{"compound": "PtVSi", "space_group": "P63/mmc", "system": "(10-10) surface, 10.9 Å film", "method": "DFT (PBEsol)", "net magnetization [μB per atom]": 0.06}
{"compound": "Cd2SSe", "space_group": "R-3m", "system": "(11-20) surface, 4.0 Å film", "method": "r2SCAN meta-GGA", "E_vac − E_CBM [eV]": 4.21}
{"compound": "rhombohedral CuZnSe2", "space_group": "R3m", "system": "Ga(Cu), site fraction 1/7", "method": "MACE-MPA-0 (machine-learned potential)", "energy of substitution [eV]": -1.62}
{"compound": "tetragonal Ca2PbTiO6", "space_group": "I4/m", "method": "MACE-MPA-0 (machine-learned potential)", "largest normal-mode wavenumber at the simulation cell's Brillouin-zone center [cm^-1]": 727.4}
{"compound": "triclinic AuGaGeTeSe3", "space_group": "P1", "method": "DFT (PBE)", "ΔE_f [eV per atom]": -0.28}
{"compound": "GeSi3O8", "space_group": "P2/m", "method": "PBE0@PBE", "calculated largest eigenvalue gap in the neighborhood of the Fermi level [eV]": 6.268, "calculated energy of the lowest unoccupied state relative to the highest occupied state [eV]": 6.268}
{"compound": "CoNiGeSi", "space_group": "Pmc21", "method": "vdW-DF2", "average DOS within approximately ±0.2 eV of the Fermi level [states/eV per atom]": 0.331}
{"compound": "TaRhS4", "system": "two-dimensional (2D) nanosheet", "method": "DFT (PBE)", "ionization potential (IP) [eV]": 5.89}
{"compound": "NbTiN2", "space_group": "P3m1", "method": "r2SCAN meta-GGA", "calculated electronic band gap [eV]": 0.00}
{"compound": "orthorhombic Nb2CN(100) surface", "space_group": "Imm2", "system": "4.5 Å thick layer", "method": "DFT (PBEsol)", "average DOS within approximately ±0.2 eV of the Fermi level [states/eV per atom]": 0.801}
{"compound": "Al", "space_group": "Fm-3m", "system": "(110) surface, 14.2 Å film", "expt.": "Al (Fm-3m): mean surface energy 0.98 J/m² (solid-vapor surface)", "method": "r2SCAN meta-GGA", "remark": "doubtful: it includes the strain energy of another functional's geometry", "specific surface energy [J/m2]": 1.09}
{"compound": "monoclinic GaAlS3(001) surface", "space_group": "C2/m", "system": "13.5 Å thick layer", "method": "r2SCAN meta-GGA", "ionization potential (IP) [eV]": 6.77}